Simulation summary

Crystal  Symmetry  Method  Remark  Electron effective mass m* [m₀]
K2CdGeSe2S2  C2  PBEsol+D3(BJ)  doubtful  0.53